Calculated properties

When YLiSTe [R-3m] is calculated with vdW-DF2, the energy of formation is -1.78 eV per atom.
When ZrTe₄ [P4/mcc] is calculated with PET-OMAD-S (machine-learned potential), the elastic constant C44 is 13.81 GPa, the Poisson's ratio (Hill average) is 0.209, the longitudinal speed of sound in a polycrystal is 3.070 km/s, the transverse speed of sound in a polycrystal is 1.861 km/s and the elastic Debye temperature is 195.6 K.
When VCr₃Se₃S₃ [P1] is calculated with HISS (remark: not the ground state), the mean electron mass is 0.41 electron masses.
We ran PBE0-1/3 on MgPb3SnS5 [R3m] (-1.2% uniaxial strain along [0001]) and found that its calculated band gap is 1.50 eV.